Computed values

- transition state of the gas-phase oxidative addition Cu(acac) + CH3CH2I → Cu(C2H5)(acac)I, singlet path; acac: acetylacetonate: ωB97X-D3(BJ) breaking C–I bond length 2.42 angstrom, Mayer bond order of the breaking C–I bond 0.65, Cu···C separation in the nascent bond 2.16 angstrom, Mayer bond index for the forming Cu-C bond 0.41, Cu···I separation in the nascent bond 2.43 angstrom, Mayer bond index for the forming Cu-I bond 0.66
- GaInO₄Zn (space group R3m), Sb-for-Zn substitution, ordered approximant, net defect charge +1 e, 1×10²⁶ defects/m³, e-ph scattering omitted: HSE06 (partly with r2SCAN force constants) + T-matrix and Boltzmann transport (remark: the same calculation in r2SCAN missed its lab check on dopants that give free carriers; the real, disordered material conducts heat much less well) average defect scattering rate of 1.5 THz phonons from mass contrast alone 0.52 ns⁻¹
- reaction TiF4(g) + 37/12 SiH3CH3(g) → TiSi2(s) + 1/3 SiF3CH3(g) + 3/4 SiF4(g) + 13/4 H2(g) + 11/4 CH4(g): rev-vdW-DF2 (remark: this method missed its lab check, putting depositions too far uphill) electronic energy change of the reaction, ΔE -2.28 eV, Gibbs free energy change at 200 °C for gaseous reactants and products each at 1 bar -3.42 eV, Gibbs free energy change at 300 °C for gaseous reactants and products each at 1 bar -3.67 eV, Gibbs free energy change at 400 °C for gaseous reactants and products each at 1 bar -3.92 eV
- 2×1 reconstructed (001) surface of 3C-SiC covered with H, reaction SiH2(g) + H* → SiH3* (insertion in a surface bond) at a surface Si atom, slab model with a 1.52 nm² lateral cell: RPBE//r2SCAN+rVV10 (remark: not checked against measurements; a structure isn't fully relaxed) adsorption energy of the reactant before it reacts (negative values mean binding) -0.54 eV, E(product) − E(separated reactants) -2.11 eV
- perovskite (SrZrO₃)_8 containing 4 substitutional Sn at Zr positions, one special quasirandom structure, stress-free geometry, space group P1̄, pseudocubic a ≤ b ≤ c, mechanically clamped single domain at 0 K: r2SCAN+rVV10 with PBEsol's Born charges and ε∞ (remark: this method missed its lab check) average static permittivity ⟨εs⟩ 22.4, static dielectric constant along a 23.2, static dielectric tensor component εbb 22.2, static dielectric constant along c 21.8
- Si2N2O (space group Cmc21), B on Si's site next to P on Si's site, in its lowest form at each charge: DD-r2SCAN (remark: not checked against measurements) relaxation volume in charge state +1 with the Fermi level at the valence band maximum -16.8 Å3, charge-state +1 relaxation volume, Fermi level pinned to the conduction band edge -6.7 Å3
- diamond-cubic Ge (space group Fd-3m), Ga on Ge's site next to N on Ge's site, at the measured lattice, charge 0, C3v symmetry, local vibrational mode: the highest of 2, 2-fold degenerate: DFT (r2SCAN) isotopic shift in harmonic frequency on replacing the defect's ¹⁴N with ¹⁵N -12.8 cm-1
- α-In₂Se₃-type Al₂SeTe₂ monolayer ordered Se-Al-Te-Al-Te upward, the polar form is the one with its fourfold metal below, uniform polarization reversal at fixed lattice, at the transition state: r2SCAN+rVV10 (remark: not checked against measurements) smallest Al-Se separation for Al atoms having 6 neighbors 2.48 angstrom, largest Al–Se interatomic distance for Al with 6 neighbours 2.59 angstrom, smallest Al-Te separation for Al atoms having 6 neighbors 2.56 angstrom, largest Al–Te interatomic distance for Al with 6 neighbours 3.75 angstrom
- O/Al₃Sc(111) (Al–Sc-terminated surface), weakest-bound of 9 O_ads per cell (10.3 nm⁻²), lowest-energy site, the rest coadsorbed: rev-vdW-DF2 (remark: the layer reconstructs the surface, and other reconstructions may be lower) O–Sc NN distance 2.34 angstrom
- aqueous oxidation of the Ge-H bond of Ge(GeH3)3-H (a cluster model of germanium) by H2O2 with F⁻, one-step oxidation mechanism, with 3 additional explicit waters, etchant as a preformed complex at 1 M: PBE0-D3(BJ)/SMD//B3LYP-D4 (remark: this method missed its lab check; the change with temperature is unreliable; B3LYP-D4 and ωB97M-V disagree, so the saddle may be misplaced; ωB97M-V's barriers for Ge and SiGe are far above those from measured etch rates) log10 of the Eyring rate constant per bond (s⁻¹) at 80 °C and 1 M preassociated etchant -6.9
- uncovered (111) face of aluminum, band of the antisymmetric C-H stretch of CH3 bonded to Si (6 modes per cell) at the reacting site before the step SiMe3* → SiMe2* + Me* (earlier: SiMe3(NMe2) dissociates at its bond to NMe2), computational cell 1.1 nm² in area: r2SCAN+rVV10 (remark: not checked against measurements) surface-normal component of the infrared intensity per cell 28 km/mol
- bulk diffusion of Pd in fcc Rh: DFT (PBEsol) (remark: the same calculation in r2SCAN missed its lab check) total activation energy for diffusion 3.94 eV
- clean In₂O₃(111) (bixbyite, space group Ia-3), surface O atom (bonded to 3 In, and to Si of the adsorbate; 0.2 Å above the adsorbate-free surface's top heavy atom) beside reacted SiF4 (split into F3Si (on O) and F (on In)), adsorbed at an areal density of 0.56/nm²: r2SCAN on r2SCAN+rVV10 geometries (remark: other products may be lower) Q_Bader of O (ground state) -1.50 e, net Bader charge of the core-ionized oxygen atom, core-hole charge included -0.89 e
- the aqueous cleavage of the Si-O bond of SiF3-OSiH3 (a cluster model of SiO2) by OH⁻, 1 further explicit water, etchant at 1 mol/L, associative path: ωB97M-V/SMD//B3LYP-D4 (remark: this method missed its lab check; no saddle was found, so a constrained structure stands in for it; with so few waters the separated reactants lie too high, so the etchant seems too reactive) TS1 electronic energy relative to infinitely separated reactants (Si-O bond forming, H transferring) -15.0 kJ mol⁻¹
- AsH₃/Si₀.₅Ge₀.₅(100) adsorption system, clean p(2×2) substrate with buckled dimers, molecular adsorption, coverage 0.82 nm⁻²: HSE06-D3//r2SCAN+rVV10 (remark: the same calculation in r2SCAN+rVV10 missed its lab check; one random arrangement of the alloy; at best metastable, as a reacted form is lower in r2SCAN+rVV10) adsorption energy (negative if bound) -1.15 eV
- monoclinic HfO₂, W in an interstitial position, total magnetic moment 1 μB for q = +5 and 0 μB for q = +4: DD-r2SCAN (remark: the spin is unsure; an unsure charge correction) mass-weighted structural difference ΔQ = (Σ mi ΔR_i²)^½ between charge states +5 and +4 1.92 amu^½ Å, largest shift in atomic position between the relaxed +5 and +4 charge states 0.09 angstrom
- amorphous In-Ga-Zn oxide (In:Ga:Zn = 2:1:3), Zn atom (bonded to 4 O; 3.82 Å from the defect) at an O vacancy (charge 0; the missing O was bonded to 2 In and 1 Zn; nearest metals Zn at 1.3 Å, In at 2.1 Å, In at 2.2 Å, Ga at 2.9 Å and Ga at 3.0 Å): LAK on r2SCAN geometries (remark: such values missed their lab check; a learned potential made the glass) zinc-67 quadrupolar coupling C_Q 21.3 MHz
- a-GaZnO (Ga:Zn = 1:2), Ga atom (bonded to 4 O at 1.82 to 1.89 Å) (the lower in coupling of 2 such), defect-free, melt-quenched sample 7: DFT (r2SCAN) (remark: such values missed their lab check; a learned potential made the glass) C_Q(⁷¹Ga) 13.9 MHz, η (EFG) 0.69
- the gas-phase dissociative ionization e⁻ + Nb(O)Et3 → Nb(O)Et2⁺ + C2H5 + 2 e⁻: PBE0-D3(BJ)//ωB97X-D3(BJ) (remark: not checked against measurements) thermochemical threshold at 0 K 8.97 eV
- ordered Mg₀.₇₅Cd₀.₂₅Te (space group P4̄3m), Au in an interstitial position, alloy with ordered site occupancies: hybrid DFT (HSE06) (remark: a lower state may be missing; spin-orbit coupling matters here, and is left out; less sure for a partly filled d or f shell; the host's gap may be too narrow; this method missed its lab check) (+/−) level relative to the valence band maximum 2.09 eV, (+/−) level's depth below the conduction band minimum 0.66 eV
- gas-phase abstraction Sc(Me-amd)3 + CH3 → Sc(CH3NC(CH3)NCH2)(Me-amd)2 + CH4, Me-amd: N,N'-dimethylacetamidinate: ωB97X-D3(BJ) C–H bond distance (reacting bond, first reactant) 1.11 angstrom, Mayer bond order of the first reactant's reacting carbon–hydrogen bond 0.95, atomic charge of Sc in the first reactant from Hirshfeld population analysis 0.50 e, reaction-centre C charge in the first reactant by Hirshfeld partitioning -0.06 e
- W(CH₃)Br₄* + H* → WBr₄* + CH₄* step on the (110) surface of W: optB88-vdW//rev-vdW-DF2 (remark: the same calculation in rev-vdW-DF2 missed its lab check; the barrier may be far too high, as the path may not begin at the reactant's lowest pose; the path's real top is probably higher; only an estimate, as no saddle converged) activation energy relative to the separately adsorbed reactants 0.77 eV
- O vacancy plus F close to the interface between amorphous Al₂O₃ and β-phase Ga₂O₃(2̄01), d_int = 1.0 Å (in a-Al₂O₃, from interface #2): hybrid DFT (HSE06) (remark: one site in one model; a lower structure may be missing; not checked against measurements) passivation reaction energy (negative if exothermic) exchanging atoms with F2 molecules (Fermi level at mid-gap of β-Ga2O3) -3.67 eV, passivation reaction energy (negative if exothermic) from HF, releasing 1/2 H2 (Fermi level at mid-gap of β-Ga2O3) -0.77 eV
- missing O atom near the interface of a GeO₂ film on Ge(110), 5.2 Å from interface 1 in a-GeO₂, coordinated by 2 Ge: HISS (remark: one site in one model; one charge is only metastable; a charge may be bound only by the small cell; the same calculation in HSE06 missed its lab check) (0/-2) charge transition level above the Ge VBM 1.10 eV
- reaction MoH2Cp2(g) + 2 SiH4(g) → MoSi2(s) + CpH(g) + 3/2 C2H4(g) + C2H2(g) + 3 H2(g): optB88-vdW//rev-vdW-DF2 (remark: this method missed its lab check, putting depositions too far uphill) electronic energy change of the reaction, ΔE 0.72 eV, Gibbs free energy change at 200 °C for gaseous reactants and products each at 1 bar -1.62 eV, Gibbs free energy change at 300 °C for gaseous reactants and products each at 1 bar -2.11 eV, Gibbs free energy change at 400 °C for gaseous reactants and products each at 1 bar -2.60 eV
- gaseous ZnMe(GeH3), name: (germyl)(methyl)zinc: binary-encounter-Bethe (BEB) theory on G0W0 levels//ωB97X-D3(BJ) (remark: not checked against measurements) peak position of the electron-impact ionization cross section 67 eV
- the reaction Si(CH3)2(CHCH2)* → Si(CH3)2* + CH2CH* on Al/Cu-terminated θ-CuAl2(101): RPBE//rev-vdW-DF2 (remark: not checked against measurements) ΔE_rxn (species adsorbed separately) -0.02 eV
- PdSi (space group Pnma), free-standing 0.69 nm thick (010) film, 4-layer slab: PBEsol on rescaled r2SCAN geometries (remark: not checked against measurements) formation energy per atom relative to the parent bulk crystal at 0 K 0.421 eV per atom, excess energy per unit nominal surface area at 0 K 1.59 J/m2
- amorphous In-Ga-Zn oxide (In:Ga:Zn = 10:1:1), Ga atom (with a share of the trapped electrons; neighbours O at 1.89, 1.94, 1.98 and 2.06 Å; nearest metal In at 2.71 Å; 2.72 Å from the defect) at an O vacancy holding one H (charge -1; as H on metal; the missing O was bonded to 4 In; nearest metals In at 2.0 Å, In at 2.5 Å, In at 2.5 Å, Ga at 2.7 Å and In at 3.2 Å): LAK ΔSCF on r2SCAN geometries (remark: not checked against measurements; a learned potential made the glass; it may ionize in a larger cell; metals trap two of the electrons, and in HSE06 such forms are almost never as stable as charge +1; includes a lasting rearrangement of the glass; without the cell's charged background, about 0.2 eV higher per unit of positive charge) XPS chemical shift ΔEb of the Ga 2p level relative to its mean in the defect-free film -0.45 eV
- product complex of the gas-phase ligand exchange Cu(acac)2 + Al(CH3)3 → Cu(acac)(CH3) + Al(acac)(CH3)2, doublet; acac: acetylacetonate: PW6B95-D3(BJ)//ωB97X-D3(BJ) (remark: not checked against measurements) ΔH(298 K) relative to separated reactants -146.0 kJ mol⁻¹
- cubic O₃Sc₂, Ru-for-Sc substitution, Wyckoff 8a site, 6-fold coordinated by O, mean neighbour distance 2.12 Å: hybrid DFT (HSE06) (remark: less sure for a partly filled d or f shell; the host's gap may be too narrow) (2+/+) level relative to the valence band maximum 1.72 eV, (2+/+) level's depth below the conduction band minimum 3.99 eV, (+/0) level relative to the valence band maximum 2.80 eV, (+/0) level's depth below the conduction band minimum 2.91 eV, (0/−) level relative to the valence band maximum 3.76 eV, (0/−) level's depth below the conduction band minimum 1.95 eV
- AlCTa₂ (space group P6₃/mmc), Ir-for-C substitution: optB86b-vdW on r2SCAN geometries (remark: not checked against measurements) defect formation energy of dissolved Ir, carbon chemical potential from diamond, Ir from its bulk 6.73 eV